At the r2SCAN+rVV10 level, one Ag adatom on free-standing monolayer 1H-MoS2 with a 21.8° pentagon/heptagon tilt grain boundary (Mo-Mo bonded) (relaxed adsorption geometry) (remark: this method missed its lab check) shows a d⊥ from the sheet mid-plane of 2.43 Å.

At the optB88-vdW//r2SCAN+rVV10 level, C6H6 adsorbed on a-SiO2 (4.1 OH/nm²) (1.45 nm² supercell) (remark: not checked against measurements; one patch of a glass that a learned potential made; the slab has a lower form) shows a ΔE_ads for the molecularly adsorbed state (negative = stable) of -0.84 eV.

According to HISS, Sn_In + H near the interface of amorphous Al2O3 on amorphous In3GaZn2O8 (0.0 Å into the a-Al2O3 from interface 1) (remark: one site in one model; a metastable level in HSE06; the glass itself may hold the carrier; the same calculation in HSE06 missed its lab check) has an Et − Ev (+1/0), a-In3GaZn2O8 of 2.93 eV.

At the transition-state theory on optB88-vdW//r2SCAN+rVV10 (no better than guessing on published processes) level, the initial uptake of tricarbonyl(trimethylenemethane)ruthenium after the inhibitor aniline (100 Pa; a layer with a one-molecule gap in each cell wherever it stays) on bare Ru(0001) versus amorphous Si3N4 with 4.3 F and 4.3 NH per nm² (gas-phase precursor at a pressure of 10 Pa) (remark: r2SCAN+rVV10 missed its lab check on sticking probabilities; first steps on ideal surfaces, not a film's selectivity; one patch of a glass that a learned potential made; the slab has a lower form; this approach missed its lab check on selectivity; uptake on Ru(0001) may be too high; uptake on fluorinated Si3N4 may be too low) shows a log10 of the uptake rate on Ru(0001) over that on fluorinated Si3N4 (150 °C) of 12.7.

According to r2SCAN-D4//ωB97X-D3(BJ), the gas-phase dissociation TiF3(NH3) → TiF2(NH3) + F (remark: not checked against measurements) has an energy required to break the bond at T = 0 K of 6.13 eV.

According to ωB97X-D3(BJ), the reactant complex of the gas-phase protolysis HfF4 + N2H4 → Hf(NH2NH)F3 + HF (singlet) has an entropy with respect to the infinitely separated reactants (298 K, 1 bar) of -140.3 J/(mol K) and a total Hirshfeld charge of the reactant 1 fragment of -0.24 e.

At the rev-vdW-DF2//r2SCAN+rVV10 level, the reaction OH(surface) + 1/2 Cl2(g) → Cl(surface) + 1/2 O2(g) + 1/2 H2(g) on hydroxylated α-Al2O3(0001), with 15.3 bridging OH per nm², after replacing 10.2 OH per nm² by Cl (1.37 nm² cell) (remark: not checked against measurements; a rebuilt layer, which a real surface needn't reach) shows an average ΔE of reaction over the coverage range from zero to the present coverage of 1.91 eV.

According to r2SCAN+rVV10, a vacancy of O at the 180° domain wall on (010) in polar orthorhombic (Pca21) HfO2 (with the tetragonal pattern reversed and the polar layers in register, which is locally Pbca, at +1% biaxial strain across the polar axis, charge 0, defect at (0.25, 0.25, 0.25) of the non-polar parent's cell, 4-fold O site, one defect per 53 Å² of wall) (remark: not checked against measurements) has a binding energy of the defect to the domain wall, positive for attraction of 0.006 eV and an absolute domain-to-domain energy difference of the defect of 0.000 eV.